First-principles data

Within DD-r2SCAN + one-dimensional multiphonon theory with HSE06 coupling, a complex of substitutional hafnium on the silicon site and hydrogen at an interstitial site (Hf$_{\mathrm{Si}}$–H$_{\mathrm{i}}$) in alpha-quartz SiO$_2$ (net spin 0 μB at charge +1 and 1 μB at charge 0) (remark: one charge is never the lowest (negative U); from an extrapolated curve; near or past the s-wave limit, so it only shows fast capture; depends on where the coupling is taken; such values missed their lab check badly, and real capture can be far faster) is found to have an electron capture cross section by direct multiphonon emission at 300 K for the defect in charge state +1 of 5.5e-16 cm².
Within DFT-r2SCAN, an O atom (bonded to 1 In, 2 Ga and 1 Zn at 1.83 to 2.28 Å) in melt-quenched amorphous InGaZnO$_4$ (quench rate 3 K/ps) (defect-free, quenched sample 5) (remark: such values missed their lab check; a learned potential made the glass) is found to have an electric quadrupole coupling constant C_Q of the O-17 nucleus of -3.90 MHz and a quadrupolar asymmetry of 0.50.
Within PW6B95-D3(BJ)//ωB97X-D3(BJ), the gas-phase oxidative addition CuCp + NH3 → CuH(NH2)Cp (remark: the same calculation in ωB97M-V missed its lab check on transition metals' reaction enthalpies; a species has a lower, rearranged form; a species is a high-lying triplet, not what would really form) is found to have an enthalpy change from reactants to products at 298 K of 161.5 kJ mol⁻¹.
hydrogen-occupied oxygen vacancy (one H) in a-In-Ga-Zn-O, metal atomic ratio In:Ga:Zn = 1:1:2 (charge -1, with H bonded to Zn at 1.67 Å, In at 1.88 Å, and 2.73 Å from the nearest O) was studied in DFT-r2SCAN (remark: a learned potential made the glass; this method's wavenumbers just missed their lab check), where its frequency of the highest harmonic H mode equals 1597 cm-1 and its Bader charge of the hydrogen atom equals -0.44 e.
Hydrogen at an interstitial site (H$_{\mathrm{i}}$) in Si (net spin 1 μB at charge 0 and 0 μB at charge -1, in a metastable form at charge 0) was studied in DFT-r2SCAN (remark: one charge is never the lowest (negative U); such values missed their lab check), where its reorganisation energy λ for q = 0, starting at the q = -1 equilibrium geometry equals 0.12 eV, its Huang–Rhys factor S for relaxation in charge state 0 from the geometry of charge state -1 equals 4.6, its effective vibrational energy ħΩ of the charge 0 state along the 0/-1 configuration coordinate equals 26 meV, its reorganisation energy λ for q = -1, starting at the q = 0 equilibrium geometry equals 0.13 eV, its Huang–Rhys factor S for relaxation in charge state -1 from the geometry of charge state 0 equals 5.1 and its effective vibrational energy ħΩ of the charge -1 state along the 0/-1 configuration coordinate equals 26 meV.
the aqueous SiH$_2$(GeH$_3$)-GeH$_3$ + H$_3$PO$_4$ reaction (Si–Ge cleavage, SiGe cluster model) (3 further explicit waters, etchant at 1 mol/L, direct path with no adduct) was studied in ωB97M-V/C-PCM//B3LYP-D4 (remark: this method missed its lab check), where its free energy of the pre-reaction complex with respect to the isolated reactants at 25 °C equals 38.9 kJ mol⁻¹, its Gibbs free energy change from the isolated reactants to the first transition state, where the silicon–oxygen bond forms and the silicon–germanium bond breaks, at 25 °C equals 119.5 kJ mol⁻¹, its ΔG(INT) relative to isolated reactants (bond cleaved, new group on central atom, T = 25 °C) equals 111.9 kJ mol⁻¹ and its Gibbs free energy change from the separated reactants to the product complex at 25 °C equals -24.7 kJ mol⁻¹.
Interstitial Ni in Ni2Al3 [P-3m1] (in an open site, not as a dumbbell, lowest such form found) was studied in DFT-r2SCAN, where its relaxation volume in a 135-site supercell equals 2.1 Å^3 and its Bader charge of the Ni interstitial equals -1.50 e.
Within transition-state theory on HSE06//r2SCAN+rVV10 with r2SCAN+rVV10's prefactor, a single Ru adatom on clean GaAs(110) (remark: the same calculation in r2SCAN+rVV10 missed its lab check on barriers; it lies within the top layers, so is no ordinary adatom; functionals disagree on its spin) is found to have a hopping rate per path in the second easiest direction at 25 °C of 1.2e-16 s⁻¹, a hopping rate per path in the second easiest direction at 100 °C of 5.8e-11 s⁻¹, a hopping rate per path in the second easiest direction at 250 °C of 0.00018 s⁻¹ and a hopping rate per path in the second easiest direction at 400 °C of 0.69 s⁻¹.
The reaction O-H* + Mo(NMe2)4 → O-Mo(NMe2)3* + HNMe2 (Mo(NMe2)4 = tetrakis(dimethylamido)molybdenum) on β-Si$_3$N$_4$(0001) surface terminated with 6.0 OH nm⁻² and 6.0 NH nm⁻² (1.50 nm² cell) was studied in HSE06-D3(BJ)//r2SCAN+rVV10 (remark: r2SCAN+rVV10 missed its lab check on barriers; from a constrained structure, not a true saddle; the slab has a lower form), where its activation barrier relative to the adsorbed state equals 0.56 eV and its transition-state level, with the zero of energy at the separated reactants equals -0.39 eV.
The reaction Ru(tmm)(CO)3 → C7H5O3Ru* + H* (by C-H scission; Ru(tmm)(CO)3 = tricarbonyl(trimethylenemethane)ruthenium) at a full inhibitor layer of 3-hexyne (bound by hexyne → C6H9* + ½ H2; 3.3 per nm²) on clean Mo(110) surface (1.54 nm² cell) was studied in r2SCAN+rVV10 (remark: not checked against measurements), where its transition-state level, with the zero of energy at the separated reactants equals 1.87 eV, its activation barrier relative to the adsorbed state equals 2.37 eV, its E$_{TS}$(inhibited) − E$_{TS}$(uninhibited), each at its best site equals 7.05 eV and its energy of the adsorbed products relative to the separated reactants equals 0.40 eV.
Within vdW-DF2, SiH$_3$Cl adsorbate on a clean NiAl(110) substrate (coverage 1.08 per nm², reacted: split into SiH3 (on Ni) and Cl (on Al and Ni), 1 Si-Cl bond opened) (remark: the same calculation in r2SCAN+rVV10 missed its lab check; other products may be lower) is found to have a reactive adsorption energy from the gas (negative if exothermic) of -0.34 eV.
Substitutional cobalt on the nitrogen site (CoN) in Mo$_2$N [I4$_1$/amd, no. 141] (rich limits set by the pure elements or spontaneous vacancies, ignoring other compounds) was studied in PBEsol on r2SCAN geometries (remark: not checked against measurements; the host's order may not be its lowest; the perfect host can distort, which makes this less sure), where its heat of solution of bulk cobalt at the Mo-rich limit equals 3.63 eV and its heat of solution of bulk cobalt at the N-rich limit equals 4.22 eV.